When a Ga–Mo defect pair (GaIn–MoIn) in bixbyite In2O3 (space group #206) (charge +2, spin 1/2, on the In site with 6 O at a mean 2.19 Å and the In site with 6 O at a mean 2.19 Å, about C1 symmetry, nucleus: In with 6 O at 2.15 to 2.35 Å, 3.36 Å from the atom with the most spin) is calculated with DFT-HSE06 (remark: the isotropic part lacks core polarization), the A(¹¹⁵In) principal value (smallest in magnitude) is 64.9 MHz, the intermediate-magnitude principal value of the ¹¹⁵In hyperfine tensor is 65.1 MHz and the largest-magnitude principal value of the ¹¹⁵In hyperfine tensor is 67.6 MHz.